DFT results

## palmierite-type Nb2Ba3O8
r2SCAN shifted to the HSE06 gap results
onset of direct absorption at 1 per μm: 6.36 eV
calculated onset above band gap: 0.22 eV
onset of direct absorption at 10 per μm: 6.46 eV
direct absorption at 589 nm: 0.00 per μm
efficiency of an ideal solar cell 0.5 μm thick by direct absorption: 0.0 %